pristine TiN(100) compared to amorphous Si3N4 bearing NH2 (4.3 nm⁻²) and NH (4.3 nm⁻²), initial uptake of bis(cyclopentadienyl)ruthenium after the inhibitor pyridine (100 Pa; a layer with a one-molecule gap in each cell wherever it stays), p_precursor = 10 Pa by transition-state theory on r²SCAN+rVV10 (no better than guessing on published processes) (remark: this method missed its lab check on sticking probabilities; first steps on ideal surfaces, not a film's selectivity; one patch of a glass that a learned potential made; the limits are for a further step that takes 1 s or no time; the slab has a lower form; this approach missed its lab check on selectivity; uptake on TiN(100) is rough) → lower limit of log10 of the uptake rate on TiN(100) over that on Si3N4 (150 °C) -5.5, lower limit of log10 of the uptake rate on TiN(100) over that on Si3N4 (250 °C) -6.7, lower limit of log10 of the uptake rate on TiN(100) over that on Si3N4 (350 °C) -6.5, upper limit of log10 of the uptake rate on TiN(100) over that on Si3N4 (150 °C) 4.7, upper limit of log10 of the uptake rate on TiN(100) over that on Si3N4 (250 °C) 4.0, upper limit of log10 of the uptake rate on TiN(100) over that on Si3N4 (350 °C) 3.5